Calculated properties

r2SCAN, from the Fermi surface predicts that Nb3Fe8Zn (P3m1) has a direction-averaged plasma frequency of 1.50 eV.

r2SCAN+rVV10 gives BiMnO2F (Cm) a cell volume per atom of 14.8 Å3/atom.

r²SCAN gives LaCo2Cu2Ag (Cmmm) a ΔE_f of -0.01 eV/atom.

r2SCANh predicts that CuCdO2 (C2/m) has a net spin moment of 0.00 μB/atom.